formula  space group  theory  mean distance from Mo to its 6 nearest neighbours [Å]
MoTaO4  P2/m, No. 10  r2SCAN+D3(BJ)  2.125